Simulation summary

| Crystal | Space group | Case | Theory | Remark | Magnetic moment per atom [μB per atom] |
|---|---|---|---|---|---|
| beta-YF3-type GdF3 | - | (0 1 0) slab, 10.4 Å thick layer | HSEsol | - | 1.8 |
| Ni6CoHf2 | C2/m, No. 12 | (0 0 1) slab, 11.9 Å thick layer | r2SCAN+rVV10 | - | 0.3 |
| Fe2LaSi | R-3m, No. 166 | (11-20) slab, 8.1 Å thick layer | DFT (r2SCAN) | - | 1.1 |
| Mn3N | P-6m2, No. 187 | (11-20) slab, 6.4 Å thick layer | hybrid DFT (HSE06) | doubtful: the result may owe much to the strain of another method's geometry | 2.8 |
| Mn2CoS4 | C2/m, No. 12 | - | DFT (PBEsol) | not the ground state | 0.4 |
| BaAgSb | - | (100) film, about 7 Å thick (on the ordered crystal's own axes), with Cu for the outermost Ag | DFT (PBEsol) | - | 0.0 |
| Hf4Ir4Co4ZnIn3 | P-43m | - | DFT (PBEsol) | - | 0.2 |
| RhCo | I41/amd | (110) surface, 10.2 Å film | BLYP | - | 1.0 |